Simulation summary

Formula, Symmetry, Method, Remark, Result
yttrium fluoride (010) [Pnma]/barium orthotitanate (10-1) [P2_1/c] junction, -, r²SCAN+rVV10, -, work of separation 1.08 J m-2; shortest interatomic distance across the interface 2.14 Å; interface dipole (ID) 1.63 eV
silver(111) [Fm-3m]/gallium oxide (0001) [R-3c] junction, -, r²SCAN+rVV10, this method failed a lab check: work of separation, work of separation 1.14 J m-2
hafnium carbide (100) [Fm-3m]/cobalt disilicide (111) [Fm-3m] junction, -, r²SCAN+rVV10, -, work of separation 2.61 J m-2; shortest interatomic distance across the interface 1.92 Å; contact potential difference Φ(HfC) − Φ(CoSi2) -1.01 eV
"aluminum nitride (10-10) [P6_3mc]/4H silicon carbide (10-10), coincidence cell 2", -, r²SCAN+rVV10 with HSE06 band edges, -, hole barrier from AlN into SiC -0.773 eV; electron barrier from SiC into AlN 1.73 eV
"barium oxide (100) [Fm-3m]/AlInN2(010) [Pmc2_1] [wurtzite (10-10)] junction, coincidence cell 2", -, r²SCAN+rVV10, -, work of separation 1.08 J m-2; shortest interatomic distance across the interface 2.17 Å; interface dipole (ID) -2.51 eV
barium fluoride (111) [Fm-3m]/Mg4Ta2O9(0001) [P-3c1], -, r²SCAN+rVV10 with HSE06 band edges, -, hole barrier from BaF2 into Mg4Ta2O9 -2.36 eV; electron barrier from Mg4Ta2O9 into BaF2 0.586 eV
RuAl(110) on Al2O3(100) (β-gallia structure), -, r²SCAN+rVV10, -, equilibrium interface separation d_eq 2.57 Å
magnesium antimonate (101) [P4_2/mnm]/ditellurium pentoxide (001) [P2_1], -, r²SCAN+rVV10 with HSE06 band edges, -, hole barrier from MgSb2O6 into Te2O5 0.144 eV; electron barrier from Te2O5 into MgSb2O6 0.0815 eV
rhodium monotelluride (10-11) [P6_3/mmc]/aluminum nitride (10-10) [P6_3mc] junction, -, r²SCAN+rVV10, -, shortest interatomic distance across the interface 2.20 Å; interface dipole (ID) 0.571 eV
"yttrium orthoaluminate (110) [Pnma] with a MnIr(101) [P4/mmm] overlayer, coincidence cell 3", -, r²SCAN+rVV10 with HSE06 band edges, this method failed a lab check: a barrier's change between two metals on one substrate, Schottky barrier to the conduction band 3.14 eV; Schottky barrier to the valence band 4.22 eV
HfNF, R-3m, r²SCAN, -, calculated band gap 2.84 eV
praseodymium scandate (100) [Pnma]/gallium arsenide (110) [F-43m] junction, -, r²SCAN+rVV10, -, work of separation 1.40 J m-2; shortest interatomic distance across the interface 1.91 Å; interface dipole (ID) -1.32 eV
beryllium oxide (10-10) [P6_3mc]/BaMg2As2(0001) [P-3m1], -, r²SCAN+rVV10 with HSE06 band edges, -, hole barrier from BeO into BaMg2As2 -4.26 eV; electron barrier from BaMg2As2 into BeO 3.76 eV
4H-SiC with a barium titanate overlayer, -, dielectric-dependent PBE0, a learned potential made the glass, "calculated E_g,ins 5.89 eV"
Sr3GeO(010) [Pnma]/bismuth silicon oxide (100) [I23] junction, -, r²SCAN+rVV10, -, work of separation 1.54 J m-2; shortest interatomic distance across the interface 2.18 Å; interface dipole (ID) -1.91 eV
Cd4OS3, "I-42m, tetragonal", an estimate of the branch point (r²SCAN+rVV10), -, branch-point energy relative to the valence band maximum 1.46 eV